DFT results

Q: What does r2SCAN+U give for TlCu3O2 in I4/mmm?
A: The modulus of rigidity is 14 GPa and the E is 37 GPa.

Q: What does r2SCAN+rVV10 give for Cu₃In in P6₃/mmc, no. 194?
A: The modulus of rigidity is 39 GPa and the E is 108 GPa.

Task: estimate the r2SCAN result for Cr₂NbN₃ in P6₃/mmc, no. 194.
Answer: modulus of rigidity 202 GPa and E 493 GPa

Task: estimate the r2SCAN+D4 result for AlGeSe in R-3m.
Answer: modulus of rigidity 22 GPa and E 54 GPa

Task: estimate the r2SCAN result for Ca₃FeN₃ in P6₃/m, no. 176.
Answer: modulus of rigidity 49 GPa and E 124 GPa

Q: What does r2SCAN+U give for Ba₂V₃O₉ in P2₁, no. 4?
A: The modulus of rigidity is 31 GPa and the E is 77 GPa.

Task: estimate the r2SCAN result for MnNi₄Al₂Si in R3̄m, no. 166.
Answer: modulus of rigidity 69 GPa and E 184 GPa

Task: estimate the r2SCAN+rVV10 result for InMo₃Re₃Te₈ in R3, no. 146.
Answer: modulus of rigidity 32 GPa and E 80 GPa

Q: What does r2SCAN give for YSc₂O₄ in Cmcm, no. 63?
A: The modulus of rigidity is 102 GPa and the E is 257 GPa.

Q: What does r2SCAN give for Ca₅Si₂N₆ in C2/m, no. 12?
A: The modulus of rigidity is 52 GPa and the E is 133 GPa.

Q: What does r2SCAN give for Be18Si5C14 in P-4m2?
A: The modulus of rigidity is 228 GPa and the E is 505 GPa.

Task: estimate the r2SCAN result for TeSe₂ in R3̄, no. 148.
Answer: modulus of rigidity 12 GPa and E 25 GPa